DFT results

When the (100) surface of Pr2Co2Al (C2/c) is calculated with DFT-r2SCAN, the work function is 2.65 eV.

When the BaAl2Ge2 (105) surface (I4/mmm) is calculated with DFT-PBEsol, the work function is 3.30 eV.

When the (111) surface of YbSn3 (Pm-3m) is calculated with DFT-r2SCAN, the work function is 3.86 eV.

When the (10-11) surface of Cu3Ge2Sb (P63/mmc) is calculated with DFT-r2SCAN, the work function is 4.70 eV.

We ran DFT-r2SCAN on the AgCuF5 (10-1) surface (C2/c) and found that its work function is 8.32 eV.

We ran DFT-r2SCAN on the Ti2V3C5 (101) surface (C2/m) and found that its work function is 4.03 eV.

We ran DFT-PBEsol on the (100) surface of C15 ZrCr2 (Fd-3m) (no spin) and found that its work function is 3.83 eV.

When the MgCu2Sn (10-13) surface (P6_3/mmc) is calculated with DFT-r2SCAN, the work function is 4.04 eV.

When the (10-12) surface of Sc8Hf3TaN12 (P63/mmc) is calculated with DFT-r2SCAN, the work function is 4.09 eV.

When the ErZr2TaRu4 (001) surface (P4/mmm) is calculated with DFT-r2SCAN, the work function is 2.63 eV.

When the (112) surface of Mo3Sb4AsTe2 (I4/mmm) is calculated with r2SCAN+rVV10, the work function is 4.61 eV.

We ran DFT-PBEsol on the Cu3Sn2Si3P6 (110) surface (I-43m) and found that its work function is 4.77 eV.

We ran DFT-r2SCAN on the PrHg6 (112) surface (P4/mmm) and found that its work function is 3.80 eV.

We ran DFT-r2SCAN on the Fe2Pd (103) surface (Immm) and found that its work function is 4.43 eV.

When the VB3 (01-15) surface (R-3m) is calculated with DFT-r2SCAN, the work function is 3.86 eV.

When the (100) surface of Ir2SnSb4Te (Pnnm) is calculated with DFT-r2SCAN, the work function is 4.78 eV.